Calculated properties

| compound | space group | functional | volume [Å³ per atom] |
|---|---|---|---|
| In4P2BiSb | P-4m2 | HSE06 | 30.8 |
| monoclinic CaClBr | P2₁/m, no. 11 | SevenNet-l3i5 (machine-learned potential) | 29.4 |